Simulation summary

one bismuth atom on an unsupported, defect-free monolayer of 1H-WSe2 by RPBE on r2SCAN+rVV10 geometries (remark: not checked against measurements; assumes that the spin changes freely) → through-sheet diffusion barrier from where the atom lands 7.09 eV
one Ag atom on an ideal, vacancy-free InSe ML membrane (freestanding) by r2SCAN+rVV10 (remark: not checked against measurements) → through-sheet diffusion barrier from where the atom lands 0.75 eV
one Au atom on free-standing graphene with a six-atom hole (one ring) whose 6 rim atoms are replaced by O by HSE06+rVV10 on r2SCAN+rVV10 geometries (remark: not checked against measurements; the saddle is unconfirmed) → through-sheet diffusion barrier from where the atom lands 0.43 eV
one Fe atom on free-standing monolayer 1H-WS2 with two neighbouring S vacancies in the upper face by HSE06+rVV10 on r2SCAN+rVV10 geometries (remark: not checked against measurements) → crossing barrier from the upper face to the lower face, with the landed adatom as initial state 4.03 eV, ΔE‡ for upward passage through the sheet, relative to the landing site on the lower face 2.41 eV
one N atom on free-standing pristine monolayer h-BN by RPBE-D3(0) on r2SCAN+rVV10 geometries (remark: r2SCAN+rVV10 missed the one such barrier measured; bonds of the sheet break open; the atom probably desorbs more easily than it passes; changing places with one of the sheet's atoms may be far easier; changing places with one of the sheet's atoms is probably far easier; partly strain, at r2SCAN+rVV10's lattice constant) → permeation barrier across the sheet relative to the landing site 2.28 eV
one calcium atom on an unsupported, defect-free monolayer of 1H-WS2 by HSE06+rVV10 on r2SCAN+rVV10 geometries (remark: not checked against measurements; assumes that the spin changes freely) → through-sheet diffusion barrier from where the atom lands 7.23 eV
one Al atom on a free-standing GaSe monolayer missing one Se atom from its upper face by rev-vdW-DF2 on r2SCAN+rVV10 geometries (remark: not checked against measurements; may not be converged; a trap on the path costs more to leave; from below, a trap on the path costs more to leave) → crossing barrier from the upper face to the lower face, with the landed adatom as initial state 1.26 eV, ΔE‡ for upward passage through the sheet, relative to the landing site on the lower face 1.22 eV
one W atom on free-standing monolayer 1T-HfSe2 with one Se vacancy in the upper face by HSE06+rVV10 on r2SCAN+rVV10 geometries (remark: not checked against measurements; may not be converged; a trap on the path costs more to leave; assumes that the spin changes freely) → crossing barrier from the upper face to the lower face, with the landed adatom as initial state 1.65 eV, ΔE‡ for upward passage through the sheet, relative to the landing site on the lower face 1.90 eV
Bi adatom on free-standing 1H-MoS2 monolayer with a Mo monovacancy by RPBE on r2SCAN+rVV10 geometries (remark: not checked against measurements; a trap on the path costs more to leave; assumes that the spin changes freely; leaving the opening costs more) → through-sheet diffusion barrier from where the atom lands 1.25 eV
Pb adatom on free-standing graphene with a divacancy by rev-vdW-DF2 on r2SCAN+rVV10 geometries (remark: not checked against measurements; a trap on the path costs more to leave; the highest hop lies on one face, not in the crossing; leaving the opening costs more) → through-sheet diffusion barrier from where the atom lands 0.43 eV
one Li atom on unsupported monolayer 1H-MoS2 with a 21.8° tilt boundary of pentagon-heptagon pairs, Mo-Mo bonded by r2SCAN+rVV10 (remark: not checked against measurements) → through-sheet diffusion barrier from where the atom lands 2.10 eV
one Bi atom on a free-standing trigonal-prismatic (1H) WS2 monolayer missing two adjacent S atoms from its upper face by RPBE on r2SCAN+rVV10 geometries (remark: not checked against measurements) → crossing barrier from the upper face to the lower face, with the landed adatom as initial state 7.87 eV, ΔE‡ for upward passage through the sheet, relative to the landing site on the lower face 5.93 eV